[r2SCAN] ordered YGe₀.₅Si₀.₅ (Amm2): worst-axis resistivity scaling figure of merit ρ_0 × λ = 68.3 ×10⁻¹⁶ Ω m²
[r2SCAN] Nb₂CS MAX phase: modulus of rigidity = 98.1 GPa, Young's modulus = 252 GPa, Poisson's ratio (μ) = 0.29, mass per unit volume = 6.91 g/cm³, hydrostatic bulk modulus = 195 GPa, universal elastic anisotropy index = 0.23
[HSE06] ZnSr₂P₂ (Cmc2₁): computed min. direct gap = 1.58 eV, computed electronic band gap E_g with SOC included = 1.54 eV
[HSE06] Pd3S8 (R-3): computed VBM–CBM gap = 0.0 eV
[r2SCAN] Ga₃Rh₂Y (P6/mmm): DOS at E_F = 0.57 per eV per atom
[r2SCAN] hexagonal YPdAl (P-62m): ΔE_f = -0.9 eV/atom
[r²SCAN+rVV10] C16H12N6O2 (P21/c): electron occupation of the 2p subshell per nitrogen atom = 3.5, N 2p-band center vs. VBM (occupied states) = -3.30 eV
[r²SCAN shifted to the HSE06 gap] Cs₃B₆H₁₂S₄Br (P6₃mc): index of refraction at 589 nm for light polarized perpendicular to the c-axis = 1.80, c-axis refractive index at 589 nm = 1.81
[r²SCAN+rVV10 shifted to the HSE06 gap] NpB₂O₆ (C2): zero-frequency electronic refractive index = 1.75, optical permittivity ε_opt = 3.08, real refractive index (589 nm) = 1.78, optical birefringence (λ → ∞) = 0.107, Δn(589 nm) = 0.104, Abbe number (ν_d) = 44
[r2SCAN] NiSbS (nickel antimony sulfide) (Pmn2₁): plasma energy = 3.37 eV, rms Fermi velocity ⟨v_F²⟩^(1/2) = 4.25 ×10⁵ m/s, ρ_0λ product = 19.9 ×10⁻¹⁶ Ω m², ħω_p,min = 2.83 eV, maximum plasma frequency = 3.68 eV, product of resistivity and electron mean free path along the most favourable axis = 17.4 ×10⁻¹⁶ Ω m²
[r²SCAN+rVV10] CsMgPuTe3 (Cmcm): mean atomic volume = 38 Å3/atom
[r²SCAN+rVV10 shifted to the HSE06 gap] Sr₂NaSbO (P4/mmm): zero-frequency electronic refractive index = 2.63, optical permittivity ε_opt = 6.89, real refractive index (589 nm) = 2.82, optical birefringence (λ → ∞) = 0.199, Δn(589 nm) = 0.122, direct absorption onset at α = 1 μm⁻¹ = 1.07 eV